Calculated properties

hexagonal Y₃NiAl₃Ge₂ (#189), r2SCAN-relaxed structure / r²SCAN + Boltzmann transport with a constant mean free path (remark: not checked against measurements) / three-axis average of the transverse orbital MR at a field-mean free path product of 100 T nm 2.2 % / three-axis average of the transverse orbital MR at a field-mean free path product of 1000 T nm 51 % / three-axis-averaged longitudinal orbital magnetoresistance at Bλ = 100 T·nm 0.99 % / three-axis-averaged longitudinal orbital magnetoresistance at Bλ = 1000 T·nm 15 %
single manganese adatom supported on monolayer HfS₂ in the 1T phase / HSE06//r²SCAN+rVV10 (remark: the same calculation in r2SCAN+rVV10 missed its lab check on barriers; the program warned about an electronic state; may depend on the cell and k-mesh) / adatom migration barrier for hopping in the most favorable direction 0.516 eV
gas-phase reaction MoH2Cp2 + Si(OH)(NH2)3 → MoH2(OSi(NH2)3)Cp + CpH, second reactant: a molecular model of a silanol on nitride; surface modeled: silicon nitride / ωB97X-D3(BJ) / ΔrS(298 K, 1 bar) 13.4 J/(mol K) / change in zero-point energy on reaction -6.1 kJ mol⁻¹
the Cu adatom on Al/Cu-terminated D513 Cu2Al3(11-20), ideal cut / r²SCAN + transition-state theory with r²SCAN vibrations (remark: this method missed its lab check on pure metals' adatoms; this ideal face wouldn't be stable in equilibrium; the path runs obliquely to this direction) / log10 of the surface-defect hopping diffusivity in cm²/s at 300 °C, parallel to [001] -16.4
non-crystalline In-Zn oxide of metal composition In:Zn = 1:3, O atom (bonded to 1 In and 2 Zn; 3.60 Å from the defect) at interstitial H (charge +1; as a hydroxyl; nearest metals Zn at 2.5 Å, In at 2.6 Å, Zn at 2.6 Å, Zn at 2.6 Å and Zn at 2.6 Å) / HSE06 on r²SCAN geometries (remark: such values missed their lab check; a learned potential made the glass) / oxygen-17 quadrupolar coupling C_Q 4.97 MHz
gas-phase dissociative ionization e⁻ + PH2(OiPr) → PH2 + OiPr⁺ (rearranged) + 2 e⁻ / r²SCAN-D4//ωB97X-D3(BJ) (remark: not checked against measurements) / thermochemical threshold Eth(0 K) 8.79 eV
interstitial H in non-crystalline In₂O₃, 180-atom supercell, sample 7, EF at the CBM, referenced to ½H₂ / r²SCAN (remark: a learned potential made the glass; not checked against measurements; includes a lasting rearrangement of the glass) / formation energy of the charge -1 defect at its most stable site as an OH group with two electrons trapped alongside 0.23 eV
α-cristobalite SiO2(101) with 4.9 single silanols per nm², reaction O-H* + SiMe(OMe)3 → O-SiMe(OMe)2* + MeOH (first ligand exchange), 1.63 nm² cell / transition-state theory on HSE06-D3(BJ)//r²SCAN+rVV10 (remark: r2SCAN+rVV10 missed its lab check on barriers; a higher saddle may lie on the way) / common logarithm of the rate constant in s⁻¹ for the adsorbed reactant to cross the barrier at 100 °C -3.2 / common logarithm of the rate constant in s⁻¹ for the adsorbed reactant to cross the barrier at 200 °C -0.1 / common logarithm of the rate constant in s⁻¹ for the adsorbed reactant to cross the barrier at 300 °C 1.8 / common logarithm of the rate constant in s⁻¹ for the adsorbed reactant to cross the barrier at 400 °C 3.2
the reaction CH2CHC* → CHCHC* + H* on Al-terminated Al3Ta(110) / rev-vdW-DF2 / dTS(C-H), breaking bond 1.79 angstrom / magnitude of the TS imaginary frequency with the slab atoms held fixed 663 cm-1 / net atomic Bader charges summed over the adsorbate in the transition state -2.87 e / ZPE correction to Ea,fwd -0.18 eV
amorphous Si₃N₄ surface with 4.3 NH₂ nm⁻² and 4.3 NH nm⁻², reaction [C2H2N3]* + Hf(NMe2)4 → NMe2* + [C2H2N3]Hf(NMe2)3 (Hf(NMe2)4 = tetrakis(dimethylamido)hafnium) at a full inhibitor layer of 1,2,4-triazole (bound by triazole + NH2* → C2H2N3* + NH3; 3.4 per nm²), 10 Pa gas pressure, 1.16 nm² cell / transition-state theory on HSE06-D3(BJ)//r²SCAN+rVV10 (remark: not checked against measurements; its edge-sharing tetrahedra may be unusually reactive; one patch of a glass that a learned potential made; the slab has a lower form; with estimated vibrations) / log10[k(250 °C)/s⁻¹] for the adsorbed precursor state reacting -5.1
bare α-Al2O3(0001), surface O atom (bonded to 3 Al, and to W of the adsorbate; 0.1 Å below the adsorbate-free surface's top heavy atom) beside intact adsorbed W(NtBu)2(NMe2)2, coverage 0.73 per nm² / r²SCAN ΔSCF on r²SCAN+rVV10 geometries (remark: its lab check passed, but had no case like this) / O 1s BE (vs. E_vac of the adsorbate-free surface, one-point calibration to experiment) 535.27 eV / EB(O 1s) − EB(substrate O 1s) -0.07 eV / O 1s core-level shift excluding final-state screening, relative to the same line of the substrate -0.04 eV / final-state relaxation term in BE(O 1s) − BE(substrate O 1s) -0.03 eV
the gas-phase reaction SiHF3 → SiF2 + HF / rev-vdW-DF2//PBE0-D3(BJ) (remark: not checked against measurements) / heat of reaction, ΔH, at 298 K 268.3 kJ mol⁻¹